First-principles data

[HSE] polar orthorhombic HfO2 (Pca2_1, No. 29), native O interstitial next to Zr replacing Hf, charge +1, spin 1/2, about C1 symmetry, nucleus: O with 1 O at 1.31 Å, 1 Zr at 2.16 Å and 2 Hf at 2.19 to 2.84 Å, part of the defect, 1.31 Å from the atom with the most spin (remark: this charge is never the stable one; the electron may be partly the host's own): Np↑ − Np↓ in the atom's PAW sphere = 0.299 electrons
[HSE] β-Ga2O3, Hf replacing Ga next to Fe replacing Ga, charge +1, spin 5/2, on the Ga site with 6 O at a mean 2.00 Å and the Ga site with 6 O at a mean 2.00 Å, about C1 symmetry, nucleus: O with 2 Ga at 1.84 Å and 1 Fe at 1.96 Å, 1.96 Å from the atom with the most spin: Np↑ − Np↓ in the atom's PAW sphere = 0.086 electrons
[HSE] alpha-GaN, Ta replacing Ga, charge +1, spin 1/2, about Cs symmetry, nucleus: N with 3 Ga at 1.97 to 1.98 Å and 1 Ta at 2.02 Å, 2.02 Å from the atom with the most spin: Np↑ − Np↓ in the atom's PAW sphere = 0.002 electrons